Formula & System & Functional & Remark & Log10 of the equilibrium fractional coverage by the intact molecule, ignoring reactions (250 °C) \\
\hline
amorphous SiO$_2$ with 4.1 OH/nm² & Mo(CO)6 adsorbed on a full inhibitor layer of 2,2,6,6-tetramethyl-3,5-heptanedione (enol) (bound by Hthd + OH* → C11H19O2* + H2O; 1.4 per nm²), 1.45 nm² periodic slab, gas held at 10 Pa & transition-state theory on r2SCAN+rVV10 & not checked against measurements; one patch of a glass that a learned potential made; the reference layer relaxed to a lower form; the slab has a lower form; with estimated vibrations & -8.1 \\